Simulation summary

- V₄InB₄ (Immm): r²SCAN net magnetic moment μ 0.00 μB per atom
- AgCr₂F₇(100) surface (C2/c): r²SCAN surface energy γ 0.46 J/m²
- MgHfAs₂(101̄0) surface (P3̄m1): r²SCAN vacuum work function 5.07 eV
- Zr6Ru4In3 (I4/mmm): GGA-PBEsol net magnetic moment μ 0.00 μB per atom
- Cs2NaInCl6 (Fm-3m), (111) surface: r2SCAN+rVV10 ionization potential (IP) 6.05 eV
- Ba₃Ga₃PaGe₂O₁₄ (P321): r²SCAN ρ_calc 5.70 g/cm3, energy above the convex hull of competing phases -5 meV/atom, atomization energy per atom 5.65 eV per atom
- Mg₄W₃Mo₂N₁₀H₂ (P6₃/mmc): r2SCAN+rVV10 calculated E_gap 0.59 eV
- IrSiTe3 (P-31m): r2SCAN+rVV10 ρ_calc 7.26 g/cm3, energy above the convex hull of competing phases 112 meV/atom, atomization energy per atom 4.20 eV per atom
- NaPrTe₂ (Fd3̄m): r2SCAN+rVV10 heat of formation -1.58 eV per atom
- Y₇Ni₄Sb₃Te₆ (P31m): evGW0 from r2SCAN minimum direct band gap (evGW0) 1.18 eV
- Zr₂WC₃ (P6₃/mmc): r²SCAN shear modulus μ 197 GPa, modulus of elasticity 479 GPa
- NbAs (I4₁md), Oᵢ: r²SCAN binding energy of an extra oxygen atom to the host lattice 2.01 eV, volume change on inserting one O atom 8.8 Å3, Δμ_tot of the cell upon incorporation of a single O atom 0.00 μB
- AgMgGaTe₃(100) surface (Cm): r2SCAN+rVV10 (remark: may be polar) surface energy γ 0.47 J/m²
- ordered In₀.₈₇₅Al₀.₁₂₅P (F4̄3m): r2SCAN+rVV10 ρ_calc 4.52 g/cm3, energy above the convex hull of competing phases 9 meV/atom, atomization energy per atom 3.56 eV per atom
- Cs₂Hf₁₁TaTe₈ (Cmmm): r2SCAN+rVV10 atomic volume 28.9 Å³ per atom
- FeAlCrO₄ (Imma): r²SCAN atomic volume 10.0 Å³ per atom
- Hf₆C₅O (C2/m): r²SCAN compression modulus 242 GPa
- Mg₄Sb₂O₉ (P3̄c1): HSE calculated E_g^dir 4.97 eV, calculated band gap including spin-orbit coupling 4.93 eV, ρ_calc 5.00 g/cm3, energy above the convex hull of competing phases -15 meV/atom
- CuAu₁₁ (Cmcm): r²SCAN atomic volume 17.3 Å³ per atom
- HgTeO₃ (P1̄): HSE calculated E_g^dir 3.82 eV, calculated band gap including spin-orbit coupling 3.54 eV
- Mg₂TiO₃(112̄0) surface (R3m): r²SCAN surface energy γ 2.00 J/m²
- CdInAsTe(010) surface (Pmn2₁): r²SCAN ionization potential (IP) 5.16 eV
- Gd₅Pb₃ (P6₃/mcm): r²SCAN ρ_calc 9.56 g/cm3, energy above the convex hull of competing phases -34 meV/atom, atomization energy per atom 4.27 eV per atom, DOS at the Fermi level 0.30 per eV per atom
- Ti₃Pt₂CuInSn₂(130) surface (Imm2): r²SCAN surface energy γ 1.85 J/m²